Calculated properties

ZrSn3S7Se (Pm), sheet, 2 layers
functional: DFT-LDA
conduction band minimum below the vacuum level: 6.11 eV

CdZnO2 (Cmc21), (010) surface, 6.3 Å film
functional: r²SCAN+SOC
conduction band minimum below the vacuum level: 4.84 eV

Mg1 O3 Zn2(100) surface (Pmn21, #31), 9.7-Å-thick slab
functional: vdW-DF3-opt1
conduction band minimum below the vacuum level: 4.20 eV

Ag1 Cs2 S4 V1(010) surface (Fddd, #70), 17.4-Å-thick slab
functional: N12
conduction band minimum below the vacuum level: 3.48 eV

SrCuBi (P63/mmc), (11-20) surface, 6.9 Å film
functional: DFT (r2SCAN)
conduction band minimum below the vacuum level: 3.62 eV

FrRbMnF6 (F-43m), (110) surface, 12.5 Å film
functional: HISS
conduction band minimum below the vacuum level: 3.78 eV

magnesium carbodiimide, (11-20) slab, around 8 angstroms thick, outermost magnesium swapped out for barium
functional: hybrid DFT (HSE06)
conduction band minimum below the vacuum level: 0.71 eV

Ag2 Si1 Te3(010) surface (Cmc21, #36), 11.4-Å-thick slab
functional: DFT (r2SCAN)
conduction band minimum below the vacuum level: 4.24 eV